compound, symmetry, system, method, remark, result
BaGeTeO6, P-6c2, substitutional N impurity at the O site, r²SCAN with HSE06 band edges, -, transition level ε(+1/0) measured from the VBM 1.31 eV; donor ionization energy (+1/0) 3.64 eV; acceptor ionization energy (0/-1) 2.91 eV; transition level ε(0/-1) measured down from the CBM 2.04 eV
Sr2TiO(PO4)2, Cc, "substitutional Li impurity at the Sr site, Wyckoff position 4a (0, 0.38, 0.5)", DFT-HSE06, further charges may be stable, acceptor ionization energy (0/-1) 0.75 eV; transition level ε(0/-1) measured down from the CBM 3.79 eV
Mg6SeS5, C2/m, native Se interstitial, r²SCAN with HSE06 band edges, further charges may be stable, transition level ε(+2/0) measured from the VBM 0.63 eV; transition level ε(+2/0) measured down from the CBM 2.90 eV
perovskite YGaO3, Pnma, interstitial H, DFT-HSE06, -, transition level ε(+1/-1) measured from the VBM 4.80 eV; transition level ε(+1/-1) measured down from the CBM 1.01 eV
Ba2P2Se6, P2_1/c, "substitutional Br impurity at the Se site, at (0.33, 0.52, 0.26) on a 4e lattice site", DD-RSH-CAM, further charges may be stable, transition level ε(+1/-1) measured from the VBM 1.84 eV; transition level ε(+1/-1) measured down from the CBM 1.78 eV
HfO2, Pca2_1, P at an interstitial site, DFT-HSE06, -, transition level ε(+5/+3) measured from the VBM 2.55 eV; transition level ε(+5/+3) measured down from the CBM 3.53 eV; transition level ε(+3/+1) measured from the VBM 3.50 eV; transition level ε(+3/+1) measured down from the CBM 2.58 eV; transition level ε(+1/-1) measured from the VBM 3.85 eV; transition level ε(+1/-1) measured down from the CBM 2.23 eV
monoclinic ZrO2, P2_1/c, complex formed by a substitutional Mg impurity at the Zr site and an O vacancy, DFT-r2SCAN, the host may rearrange around Mg_Zr–v_O(+2), transition level ε(+2/0) measured from the VBM 0.28 eV
ZnTe, F-43m, Te-on-Zn antisite defect, r²SCAN+rVV10 with HSE06 band edges, -, transition level ε(-1/-2) measured from the VBM 1.48 eV; transition level ε(-1/-2) measured down from the CBM 0.84 eV